{"formula": "calcium iridium oxide (Ca3IrO6)", "sg": "No. 148", "xc": "DFT (r2SCAN)", "electrons per atom (filled shells, Ir 5d)": 6.0, "band centre from the valence band top (filled shells, Ir 5d) [eV]": -4.90, "electrons per atom (filled shells, O 2p)": 5.1, "band centre from the valence band top (filled shells, O 2p) [eV]": -2.42}
{"formula": "hafnium nickel boride (HfNi4B4)", "sg": "No. 137", "xc": "DFT (r2SCAN)", "electrons per atom (filled shells, Hf 5d)": 2.9, "band centre from the Fermi level (filled shells, Hf 5d) [eV]": -3.49, "electrons per atom (filled shells, Ni 3d)": 8.7, "band centre from the Fermi level (filled shells, Ni 3d) [eV]": -2.96, "electrons per atom (filled shells, B 2p)": 2.7, "band centre from the Fermi level (filled shells, B 2p) [eV]": -5.03}
{"formula": "Sr2Rh4ZnGa3", "sg": "P-4m2", "xc": "DFT (r2SCAN)", "electrons per atom (filled shells, Ga 4p)": 2.2, "band centre from the Fermi level (filled shells, Ga 4p) [eV]": -2.68}
{"formula": "Cs2EuP4O12", "sg": "No. 82", "xc": "DFT (r2SCAN)", "electrons per atom (filled shells, P 3p)": 0.8, "band centre from the valence band top (filled shells, P 3p) [eV]": -8.87, "electrons per atom (filled shells, O 2p)": 4.6, "band centre from the valence band top (filled shells, O 2p) [eV]": -7.26}
{"formula": "VPd6In", "sg": "P4/mmm", "xc": "DFT (r2SCAN)", "electrons per atom (filled shells, In 5p)": 1.9, "band centre from the Fermi level (filled shells, In 5p) [eV]": -3.78}
{"formula": "thallium actinium silver sulfide (TlAc2AgS4)", "sg": "No. 63", "xc": "r²SCAN+rVV10", "electrons per atom (filled shells, Ac 5f)": 0.5, "band centre from the valence band top (filled shells, Ac 5f) [eV]": -2.66, "electrons per atom (filled shells, S 3p)": 4.7, "band centre from the valence band top (filled shells, S 3p) [eV]": -1.97}
{"formula": "BaPd5Ga3 intermetallic", "sg": "No. 63", "xc": "DFT (r2SCAN)", "electrons per atom (filled shells, Ga 4p)": 2.1, "band centre from the Fermi level (filled shells, Ga 4p) [eV]": -3.04}
{"formula": "silver tin selenide (Ag2Sn3Se4)", "sg": "No. 12", "xc": "r²SCAN+rVV10", "electrons per atom (filled shells, Ag 4d)": 9.8, "band centre from the valence band top (filled shells, Ag 4d) [eV]": -4.21, "electrons per atom (filled shells, Sn 5s)": 1.9, "band centre from the valence band top (filled shells, Sn 5s) [eV]": -6.01, "electrons per atom (filled shells, Sn 5p)": 1.7, "electrons per atom (filled shells, Se 4p)": 4.6}